DFT results

PBEsol+D3 gives BeBrCl in Ima2, no. 46 an energy of mixing from BeCl2 and BeBr2 in the Ibam structure of 2.738 meV/atom.